Computed values

bare (-111) surface of monoclinic HfO2, surface Hf atom (bonded to 6 O, and to N of the adsorbate; 1.2 Å below the adsorbate-free surface's top heavy atom) beside reacted SiMe3(NHSiMe3) (split into C3H9Si (on O) and C3H10NSi (on Hf)), adsorbed at an areal density of 0.76/nm² | HSE06 ΔSCF on r²SCAN+rVV10 geometries (remark: its lab check passed, but had no case like this; its calibration, in a metal, may not carry over; other products may be lower; less sure for a transition metal in a compound) | core-level Hf 4f7/2 binding energy (from the vacuum level of the adsorbate-free surface, calibrated to one measured line) 21.21 eV